DFT results

We ran r2SCAN on a (111)-oriented film of Sc (scandium) (t ≈ 8 Å, outermost Sc atoms replaced with Ti) and found that its mean density of states in a window of roughly ±0.2 eV centred on E<sub>F</sub> is 1.155 states/eV per atom, its spin polarisation in the vicinity of the Fermi level is -3.82 % and its max. atomic spin moment m<sub>s</sub> is 1.355 μB.
When a (100)-oriented film of K<sub>2</sub>Au<sub>3</sub> (film thickness ~7 Å) is calculated with LDA (remark: doubtful), the mean density of states in a window of roughly ±0.2 eV centred on E<sub>F</sub> is 0.331 states/eV per atom.
We ran PBE on a (110)-oriented film of TiN (titanium(III) nitride) (t ≈ 8 Å, outermost Ti atoms replaced with Hf) and found that its mean density of states in a window of roughly ±0.2 eV centred on E<sub>F</sub> is 0.541 states/eV per atom.
We ran LDA on the (110) surface plane of B1 hafnium(III) nitride (9.6 Å thick layer) and found that its mean density of states in a window of roughly ±0.2 eV centred on E<sub>F</sub> is 0.401 states/eV per atom.
When the (0001) surface plane of trigonal WMo<sub>2</sub> (P-3m1) (5.4 Å thick layer) is calculated with r2SCAN+rVV10, the mean density of states in a window of roughly ±0.2 eV centred on E<sub>F</sub> is 1.020 states/eV per atom.
We ran PBEsol on the (100) surface plane of tetragonal SrCu<sub>2</sub>Sb<sub>2</sub> (P4/nmm) (4.5 Å thick layer) and found that its mean density of states in a window of roughly ±0.2 eV centred on E<sub>F</sub> is 0.438 states/eV per atom.
When the (100) surface plane of monoclinic TaReSi<sub>4</sub> (C2/m) (11.9 Å thick layer) is calculated with WC, the mean density of states in a window of roughly ±0.2 eV centred on E<sub>F</sub> is 0.443 states/eV per atom.
When the (100) surface of Ru5Ni (Pmn21) (5.4 Å film) is calculated with r2SCAN+rVV10, the mean density of states in a window of roughly ±0.2 eV centred on E<sub>F</sub> is 1.509 states/eV per atom.
When the (11-20) surface of AgRu (P-6m2) (8.1 Å film) is calculated with LDA, the mean density of states in a window of roughly ±0.2 eV centred on E<sub>F</sub> is 1.026 states/eV per atom.
When the (110) surface plane of tetragonal TiNbRu<sub>2</sub> (P4/mmm) (4.3 Å thick layer) is calculated with PBEsol (remark: doubtful), the mean density of states in a window of roughly ±0.2 eV centred on E<sub>F</sub> is 0.849 states/eV per atom.
When the (010) surface of PtPdGeSi (Pmc21) (12.2 Å film) is calculated with revPBE, the mean density of states in a window of roughly ±0.2 eV centred on E<sub>F</sub> is 0.383 states/eV per atom.
When a sheet of Fe2PCl (P4mm) (1 layer) is calculated with LDA (remark: doubtful), the mean density of states in a window of roughly ±0.2 eV centred on E<sub>F</sub> is 0.756 states/eV per atom.
We ran BLYP on the (100) surface plane of tetragonal Cu<sub>2</sub>TlSe<sub>2</sub> (I4/mmm) (3.8 Å thick layer) and found that its mean density of states in a window of roughly ±0.2 eV centred on E<sub>F</sub> is 0.303 states/eV per atom.
When the (100) surface of PdSe2 (Pa-3) (12.4 Å film) is calculated with r2SCAN, the mean density of states in a window of roughly ±0.2 eV centred on E<sub>F</sub> is 0.422 states/eV per atom.
When the (100) surface plane of tetragonal CaPd<sub>2</sub>As<sub>2</sub> (I4/mmm) (8.6 Å thick layer) is calculated with r2SCAN (remark: doubtful), the mean density of states in a window of roughly ±0.2 eV centred on E<sub>F</sub> is 0.414 states/eV per atom.
When the (111) surface plane of fcc nickel (16.3 Å thick layer) is calculated with WC, the mean density of states in a window of roughly ±0.2 eV centred on E<sub>F</sub> is 1.767 states/eV per atom, the spin polarisation in the vicinity of the Fermi level is -79.83 % and the max. atomic spin moment m<sub>s</sub> is 0.708 μB.
When the (110) surface of VMn (Pm-3m) (8.1 Å film) is calculated with LDA (remark: doubtful), the mean density of states in a window of roughly ±0.2 eV centred on E<sub>F</sub> is 1.047 states/eV per atom.
When tetragonal Ti<sub>2</sub>AgIn (P4mm) is calculated with LDA, the mean density of states in a window of roughly ±0.2 eV centred on E<sub>F</sub> is 1.003 states/eV per atom and the average band velocity magnitude at E<sub>F</sub> is 2.573 10⁵ m/s.
When the (001) surface plane of orthorhombic Ta<sub>2</sub>NbSi<sub>6</sub> (C222) (6.6 Å thick layer) is calculated with r2SCAN, the mean density of states in a window of roughly ±0.2 eV centred on E<sub>F</sub> is 0.800 states/eV per atom.
We ran PBE on the (110) surface of rock-salt TiC (Fm-3m) (6.1 Å film) and found that its mean density of states in a window of roughly ±0.2 eV centred on E<sub>F</sub> is 0.230 states/eV per atom.
When a (010)-oriented film of NiTi (t ≈ 10 Å, outermost Ni atoms replaced with Pt) is calculated with PBEsol, the mean density of states in a window of roughly ±0.2 eV centred on E<sub>F</sub> is 1.181 states/eV per atom.
When the (010) surface of MnP-type CrP (Pnma) (9.1 Å film) is calculated with PBEsol (remark: doubtful), the mean density of states in a window of roughly ±0.2 eV centred on E<sub>F</sub> is 0.908 states/eV per atom.
When a free-standing 2D crystal of WNbN2I2 (Cm) (1 layer) is calculated with PBE+D3(BJ) (remark: doubtful: the cells may differ in a second way, such as a distortion that only some of them made, so their differences needn't come from the stated change), the mean density of states in a window of roughly ±0.2 eV centred on E<sub>F</sub> is 0.416 states/eV per atom.
When the (110) surface plane of monoclinic Mo<sub>2</sub>CoS<sub>4</sub> (C2/m) (9.2 Å thick layer) is calculated with BLYP, the mean density of states in a window of roughly ±0.2 eV centred on E<sub>F</sub> is 0.620 states/eV per atom.
When rhombohedral AuInSn (R-3m) is calculated with r2SCAN+SOC, the mean density of states in a window of roughly ±0.2 eV centred on E<sub>F</sub> is 0.333 states/eV per atom.
We ran optB88-vdW on the (10-10) surface plane of rhombohedral HfTaC<sub>2</sub> (R-3m) (5.6 Å thick layer) and found that its mean density of states in a window of roughly ±0.2 eV centred on E<sub>F</sub> is 0.551 states/eV per atom.
We ran PBEsol on the (010) surface plane of orthorhombic TiSi (titanium monosilicide) (Cmmm) (8.2 Å thick layer) and found that its mean density of states in a window of roughly ±0.2 eV centred on E<sub>F</sub> is 0.850 states/eV per atom.
When a two-dimensional structure of monoclinic Hf<sub>2</sub>ZrSe<sub>4</sub>Te<sub>2</sub> (C2/m) (1 monolayer) is calculated with optB88-vdW (remark: doubtful), the mean density of states in a window of roughly ±0.2 eV centred on E<sub>F</sub> is 0.121 states/eV per atom.
When hexagonal YGa<sub>2</sub> (P6/mmm) is calculated with PBEsol, the mean density of states in a window of roughly ±0.2 eV centred on E<sub>F</sub> is 0.421 states/eV per atom and the average band velocity magnitude at E<sub>F</sub> is 6.373 10⁵ m/s.
When the (001) surface plane of rock-salt zirconium(III) nitride (11.5 Å thick layer) is calculated with WC, the mean density of states in a window of roughly ±0.2 eV centred on E<sub>F</sub> is 0.339 states/eV per atom.
When orthorhombic ordered Zr<sub>0.5</sub>Ti<sub>0.5</sub>Si (Pmn2<sub>1</sub>) is calculated with PBEsol, the mean density of states in a window of roughly ±0.2 eV centred on E<sub>F</sub> is 0.292 states/eV per atom.
We ran PBE+D3 on the (110) surface of LaO (Fm-3m) (5.4 Å film) and found that its mean density of states in a window of roughly ±0.2 eV centred on E<sub>F</sub> is 0.723 states/eV per atom.